First-principles data

Within r2SCAN+SOC, the (11-20) surface of ZrTiPt2Si2 (space group R3m) (4.2 Å film) is found to have a work function φ of 3.74 eV.

Within r2SCAN+SOC, the (10-10) surface of ScHf2N3 (space group P-3m1) (11.0 Å film) is found to have a work function φ of 4.18 eV.

Within HSE12s, hexagonal WRu<sub>5</sub>(10-10) surface (space group No. 189) (12.2 Å slab) is found to have a work function φ of 4.40 eV.

Within LDA, the (110) surface of HfAu2Zn (space group Fm-3m) (6.9 Å film) is found to have a work function φ of 4.12 eV.

Within HSE, monoclinic Ti<sub>2</sub>Nb<sub>2</sub>In(010) surface (space group No. 12) (11.1 Å slab) is found to have a work function φ of 4.09 eV.

Within HSE12, a sheet of In2Sb2Se3Te3 (space group C2/m) (1 layer) is found to have a work function φ of 5.66 eV.

The (100) surface of WCoPt2 (space group I4/mmm) (5.7 Å film) was studied in r²SCAN, where its work function φ equals 5.20 eV.

Within HISS, orthorhombic Sc<sub>3</sub>As<sub>2</sub>(010) surface (space group No. 62) (5.8 Å slab) is found to have a work function φ of 3.65 eV.

hexagonal Sc<sub>2</sub>SbSe(11-20) surface (space group No. 187) (9.8 Å slab) was studied in r²SCAN, where its work function φ equals 3.89 eV.

monoclinic Nb<sub>2</sub>CoSi<sub>2</sub>(100) surface (space group No. 12) (8.4 Å slab) was studied in vdW-DF3-opt1, where its work function φ equals 4.23 eV.

Within GGA-PBEsol, B20 MnSi(001) surface (8.9 Å slab) is found to have a work function φ of 4.34 eV.

The (010) surface of Ba2SnGe (space group Amm2) (10.3 Å film) was studied in r2SCAN+rVV10, where its work function φ equals 2.86 eV.